- ordered Ge₀.₇₅Si₀.₂₅ in P-4m2, T/K = 600: DFT (r2SCAN) lattice thermal conductivity (a) 27 W/(m K), lattice thermal conductivity (b) 27 W/(m K), lattice thermal conductivity (c) 23 W/(m K)
- Sr₃As₂ in Pnma, T/K = 600: r²SCAN+rVV10 lattice thermal conductivity 0.86 W/(m K), isotopically pure lattice thermal conductivity 0.86 W/(m K), lattice thermal conductivity in 100 nm grains 0.78 W/(m K), lattice thermal diffusivity 0.66 mm²/s, isochoric heat capacity 1.30 MJ/(m³ K), heat capacity weighted anharmonic linewidth percent of frequency 4.1
- B19 MoRh in Pmma, at 300 K: DFT (r2SCAN) (remark: metallic, and in good metals electrons carry most of the heat; the lattice part leaves out scattering by electrons, so may be too high) lattice thermal conductivity 23 W/(m K), isotopically pure lattice thermal conductivity 28 W/(m K), lattice thermal conductivity in 100 nm grains 16 W/(m K), lattice thermal diffusivity 8.4 mm²/s, isochoric heat capacity 2.69 MJ/(m³ K), heat capacity weighted anharmonic linewidth percent of frequency 0.39
- FeGa2S4 in I-42m, at 600 K: DFT (r2SCAN) lattice thermal conductivity (a) 7.7 W/(m K), lattice thermal conductivity (b) 7.7 W/(m K), lattice thermal conductivity (c) 6.7 W/(m K)